Computed values

[r²SCAN+rVV10] a-SiO2, reaction Si-O + NH3 → Si-NH2 + H-O of one molecule with one Si-O bond, at one 1.65 Å bond picked for a low transition state and for a low product, with the attacked Si bonded to 4 O, and the leaving O to 2 Si at an angle of 157° to the bond, with the molecule beside it, before it reacts (remark: a learned potential made the glass): leaving-group distance d(Si–O_lg) at the attacked Si = 1.76 Å, distance between the attacked Si and the N of the molecule = 1.95 Å, internuclear distance r from the transferred H to the N of the attacking molecule = 1.03 Å, O···H distance (leaving atom to transferred atom) = 2.35 Å
[r²SCAN+rVV10] porous low-k organosilicate glass (SiCOH) with two methyl groups per three Si atoms (simulated as Si27C18O45H54), reaction Si-O + H2 → Si-H + H-O of one molecule with one Si-O bond, product structure from scission of a representative 1.61 Å bond in a 143° Si–O–Si bridge, target Si originally bound to 4 O, departing O to 2 Si (remark: the glass is a bond-switching model): leaving-group distance d(Si–O_lg) at the attacked Si = 3.01 Å, separation between the Si under attack and the incoming molecule's attacking H = 1.46 Å, r(attacking H···transferred H) = 2.65 Å, O···H distance (leaving atom to transferred atom) = 0.96 Å